Simulation summary

* rhombohedral Al<sub>2</sub>PAs [R3m, no. 160]: LDA E<sub>f</sub> -0.56 eV/atom